| Compound | Symmetry | System | Theory | Result |
|---|---|---|---|---|
| orthorhombic Cd3 Se1 Te3 Zn1 | Amm2 | - | GGA-PBEsol | directional harmonic mean hole mass ⟨1/mh*⟩⁻¹ 0.149 m_0 |
| BaP | P-6m2 | - | GGA-PBEsol | directional harmonic mean hole mass ⟨1/mh*⟩⁻¹ 0.747 m_0 |
| orthorhombic Al1 Au1 O2 | Pna21 | - | r²SCAN | directional harmonic mean hole mass ⟨1/mh*⟩⁻¹ 1.921 m_0 |
| monoclinic Cd5 Mg2 S1 Te6 | Cm | +2% uniaxial strain along [010] | GGA-PBEsol | directional harmonic mean hole mass ⟨1/mh*⟩⁻¹ 0.443 m_0; strain energy Es 1.478 meV/atom; σ_uniaxial (tensile > 0) 0.773 GPa |